First-principles data

InP, Mg incorporated on the In sublattice complexed with a P-on-In antisite defect, charge +1, atom: P with 4 P at 2.21 to 2.25 Å, part of the defect / r2SCAN ΔSCF (remark: such values missed their lab check, which had only other elements; one k-point can split like atoms by about 0.3 eV) / P 2p core-electron binding energy shift (ΔCEBE) relative to the pristine lattice 3.54 eV / P 2p BE shift due to initial-state effects, relative to the perfect lattice 3.36 eV / final-state relaxation contribution to the P 2p BE shift from the perfect-lattice value 0.18 eV
Al2O3 on In-terminated InP(001), P atom (bonded to 1 P at 2.16 Å and 3 In at 2.48 to 2.70 Å; bonded to the added P; 2.4 Å into the InP from the interface) at P on In's site (charge +2; 0.4 Å into the InP from the interface) in a stack / HSE06 ΔSCF (remark: atoms' shifts narrowly missed their lab check; one small model of the interface; includes a wider rearrangement of the stack; atoms move off their sites) / P 2p CLS vs. the same atom with the defect absent 1.34 eV
zinc-blende GaP (F-43m), Mg on Ga's site next to a vacancy of P, charge +2, atom: P with 3 Ga at 2.32 to 2.36 Å and 1 Mg at 2.41 Å, 2.4 Å from the defect / PBEsol ΔSCF on r2SCAN geometries (remark: such values missed their lab check, which had only other elements; one k-point can split like atoms by about 0.3 eV) / P 2p core-electron binding energy shift (ΔCEBE) relative to the pristine lattice 0.02 eV
4H-SiC, Ge incorporated on the Si sublattice complexed with P incorporated on the Si sublattice, 4H polytype, charge +1, on the Si site with 4 C at 1.89 to 1.90 Å and the Si site with 4 C at 1.88 to 1.89 Å, atom: P with 4 C at 1.81 to 1.82 Å, part of the defect / r2SCAN ΔSCF (remark: such values missed their lab check, which had only other elements) / P 2p core-level binding energy shift relative to substitutional P on the Si site in charge state +1 -0.02 eV / P 2p initial-state CLS vs. P_Si (q = +1) -0.03 eV / final-state component of the P 2p CLS (vs. P_Si with q = +1) 0.01 eV